Computed values

## ScCl3 in R-3
optB88-vdW//rev-vdW-DF2 results
remark: not checked against measurements; has imaginary modes
formation free energy at 200 °C including harmonic vibrational contributions, with solid Sc and Cl2 gas at 1 bar as reference states: -2.106 eV atom⁻¹
formation free energy at 300 °C including harmonic vibrational contributions, with solid Sc and Cl2 gas at 1 bar as reference states: -2.048 eV atom⁻¹
formation free energy at 400 °C including harmonic vibrational contributions, with solid Sc and Cl2 gas at 1 bar as reference states: -1.990 eV atom⁻¹

## V3B2 in P4/mbm
optB88-vdW//rev-vdW-DF2 results
remark: not checked against measurements
temperature-dependent free energy of formation evaluated at 200 °C in the harmonic approximation: -0.671 eV atom⁻¹
temperature-dependent free energy of formation evaluated at 300 °C in the harmonic approximation: -0.663 eV atom⁻¹
temperature-dependent free energy of formation evaluated at 400 °C in the harmonic approximation: -0.656 eV atom⁻¹

## orthorhombic V2B3 in Cmcm
rev-vdW-DF2 results
remark: not checked against measurements
temperature-dependent free energy of formation evaluated at 200 °C in the harmonic approximation: -0.786 eV atom⁻¹
temperature-dependent free energy of formation evaluated at 300 °C in the harmonic approximation: -0.781 eV atom⁻¹
temperature-dependent free energy of formation evaluated at 400 °C in the harmonic approximation: -0.776 eV atom⁻¹

## orthorhombic Nb3Cl7 in Cmce
RPBE//rev-vdW-DF2 results
remark: not checked against measurements
formation free energy at 200 °C including harmonic vibrational contributions, with solid Nb and Cl2 gas at 1 bar as reference states: -0.888 eV atom⁻¹
formation free energy at 300 °C including harmonic vibrational contributions, with solid Nb and Cl2 gas at 1 bar as reference states: -0.828 eV atom⁻¹
formation free energy at 400 °C including harmonic vibrational contributions, with solid Nb and Cl2 gas at 1 bar as reference states: -0.769 eV atom⁻¹